DFT results

Task: estimate the DFT-PBEsol result for the Ga solute atom at the (110) surface of Mo (Im3̄m, no. 229) (stepped (5 4 1̄) surface without reconstruction, 11.5 Å terraces, step edges parallel to [11̄1] and decorated with Ga adatoms 8.1 Å apart) (remark: converged only to about 0.04 eV).
Answer: work function change relative to the clean surface 0.05 eV

Q: What does DFT-PBEsol give for the Cu solute atom at the (111) surface of Ir (Fm3̄m, no. 225) (Cu substituting for an edge Ir atom of the close-packed B-type step (triangular microfacet) on unreconstructed vicinal (332), terrace width 12.5 Å, one Cu per 8.1 Å of step) (remark: converged only to about 0.04 eV)?
A: The work function change relative to the clean surface is -0.08 eV.